formula & symmetry & system & method & remark & result \\
\hline
amorphous InGaZnO_x (In/Ga/Zn molar ratio 2/3/1) & - & In atom (bonded to 6 O; 3.87 Å from the defect) at interstitial H (charge -1; as H on metal; nearest metals Ga at 1.8 Å, In at 2.0 Å, Ga at 2.8 Å, Ga at 3.0 Å and Ga at 3.2 Å) & r2SCAN meta-GGA & not checked against measurements; a learned potential made the glass; usually not the lowest form at this charge; without the cell's charged background, about 0.2 eV higher per unit of positive charge; with the core hole its sign may differ & ΔE$_{B}$(In 1s, initial state) with respect to the pristine-film In average -0.41 eV; initial-state In 1s core-level binding energy shift relative to the same atom in the defect-free structure 0.05 eV \\
pristine RuAl(110) & - & F atom (bonded to Al of the surface) of reacted SF4 (split into FS (on Ru), F (on Al) and 2 × F (on Al and Ru)), coverage 1.00 per nm² & RPBE ΔSCF on r2SCAN+rVV10 geometries & not checked against measurements; other products may be lower & ΔE$_{B}$(F 1s) vs. the mean for inequivalent S-bound F in SF$_{4}$(g) after adding the work function Φ of the adsorbate-free surface -5.16 eV \\
the gas-phase reaction PbH → Pb + H & - & - & PBE0-D3(BJ) & spin-orbit coupling is treated only roughly & BDE at 298 K 173.6 kJ/mol; ΔS(298 K, 1 bar) for the reaction 69 J/(mol K) \\
single Mg atom on suspended single-layer InSe with one V_Se in the top face & - & - & rev-vdW-DF2 on r2SCAN+rVV10 geometries & the same calculation in r2SCAN+rVV10 missed its lab check & transition-state energy relative to the isolated atom, for passage through the sheet -0.10 eV; transition-state energy for passing through the sheet, relative to an adatom on the pristine sheet 0.25 eV \\
stack of SiO2 on Si(001) (model 2) & - & interface 2 & TASK & one small model of the interface; the same calculation in HSE06 missed its lab check & height of the Si valence band maximum above that of amorphous SiO$_{2}$ 3.58 eV; conduction band offset (CBO) of amorphous SiO$_{2}$ relative to Si, positive if the amorphous SiO$_{2}$ CBM is higher 3.91 eV \\
gaseous Ru(C4H6)(CO)3 & - & name: (butadiene)tricarbonylruthenium & binary-encounter-Bethe (BEB) theory on Hartree-Fock orbitals with an ωB97M-V threshold & not checked against measurements; Hartree-Fock's electronic state may differ from DFT's & total cross section for ionization by electron impact at 70 eV 21.1 Å²; total cross section for ionization by electron impact at 100 eV 21.2 Å²; total cross section for ionization by electron impact at 200 eV 17.7 Å²; total cross section for ionization by electron impact at 500 eV 10.8 Å²; total cross section for ionization by electron impact at 1000 eV 6.63 Å² \\
gaseous OsCl3⁺ & - & triplet, cation of: osmium trichloride & ωB97X-D3(BJ) & - & osmium–chlorine distance (centre to ligand) 2.111 angstrom; chlorine–osmium–chlorine angle 120 degrees \\
gas-phase reaction [InMeCl2]2 → 2 InMeCl2 & - & - & ωB97M-V//PBE0-D3(BJ) & - & dissociation enthalpy ΔH at 298 K 131.8 kJ/mol; free energy change ΔG for the reaction at 298 K, 1 bar 82 kJ/mol; free energy change ΔG for the reaction at 500 K, 1 bar 45 kJ/mol; free energy change ΔG for the reaction at 700 K, 1 bar 9 kJ/mol \\
(001)-oriented polar orthorhombic Hf$_{0.5}$Zr$_{0.5}$O$_{2}$ (space group Pca2_1) between short-circuited titanium-terminated TiN(111) electrodes & - & 8 cation planes thick, ordered alloy, rock-salt TiN strained to fit the film, abrupt single-domain model, polarization counted from cubic fluorite, polarized from bottom to top, with one O vacancy between cation planes 6 and 7 from the bottom, on a site that is threefold in the bulk, one per 79 Å², neutral cell, planes counted from the interface that the polarization points away from & r2SCAN+rVV10 & not checked against measurements; the film became distorted at an interface & defect-induced band-edge shift in cation plane 1 (referenced to E$_{F}$) 0.00 eV; defect-induced band-edge shift in cation plane 2 (referenced to E$_{F}$) 0.00 eV; defect-induced band-edge shift in cation plane 3 (referenced to E$_{F}$) 0.01 eV; defect-induced band-edge shift in cation plane 4 (referenced to E$_{F}$) 0.02 eV; defect-induced band-edge shift in cation plane 5 (referenced to E$_{F}$) 0.03 eV; defect-induced band-edge shift in cation plane 6 (referenced to E$_{F}$) 0.05 eV \\
monoclinic Al$_{3}$YN$_{4}$ & Cm & Cu substituting for Y, an ordered alloy & r2SCAN with HSE06 band edges & a further charge may be stable; this method missed its lab check & maximum stable charge state, q$_{max}$ 4 e; minimum stable charge q$_{min}$ -2 e \\
zinc-blende SiGe & F-43m & Cu on Si's site, an ordered alloy, charge -2, spin 1/2, about Cs symmetry & DD-PBE0 on HSE06 geometries & - & total net spin on copper atoms 0.19 electrons; total net spin on germanium atoms 0.50 electrons; total net spin on silicon atoms 0.32 electrons \\
clean tungsten (110) surface & - & reaction C5HF6O2* + H2 → Hhfac + H* at a full inhibitor layer of hexafluoroacetylacetone (enol) (bound by Hhfac → C5HO2F6* + ½ H2; 2.0 per nm²), 1.48 nm² cell, gas at 10 Pa & transition-state theory on rev-vdW-DF2//r2SCAN+rVV10 & r2SCAN+rVV10 missed its lab check on layers' densities and losses & log10 k$_{r}$ (reverse reaction, k$_{r}$ in s⁻¹) at 250 °C 9.6; Arrhenius activation energy for product desorption into the gas phase at 250 °C 2.79 eV; lg(k$_{des}$/s⁻¹) for gaseous product desorption, T = 250 °C -6.9; log10 of the reaction probability at 250 °C -26.9 \\
cleavage of the Si–O bond by aqueous HF$_{2}$⁻ in the Si(OH)$_{3}$-OSiH$_{3}$ cluster model of SiO$_{2}$ & - & 3 further explicit waters, etchant at 1 mol/L, associative path & ωB97M-V/SMD//B3LYP-D4 & this method missed its lab check & Δ‡G at 25 °C (greatest increase from the reactants or any preceding local minimum) 44.5 kJ/mol; lg(k/s⁻¹) per bond from Eyring theory at 25 °C and c(etchant) = 1 mol/L 5.0; log_10 of the per-bond second-order Eyring rate constant (M⁻¹ s⁻¹) at 25 °C in the dilute limit 5.0 \\
the gas-phase dissociative electron attachment e⁻ + OsMe4 → OsMe3 + CH3⁻ & - & - & ωB97M-V//ωB97X-D3(BJ) & not checked against measurements & reaction threshold energy from thermochemistry at 0 K 2.86 eV \\
Co(CO)$_{3}$(NO) on the 2×1 reconstructed Si(100) surface terminated by one H per dimer atom & - & coverage 0.85 per nm², intact & ωB97M-V//r2SCAN+rVV10 & not checked against measurements; at best metastable, as a reacted form is lower in r2SCAN+rVV10 & energy of adsorption, negative when adsorption is favorable -0.38 eV \\
CH$_{3}$CCHC* dissociation to CH$_{2}$CCHC* + H* on the CoSi(100) surface exposing both Co and Si & - & - & rev-vdW-DF2 & this method missed its lab check & activation energy from the adsorbed reactant 0.79 eV \\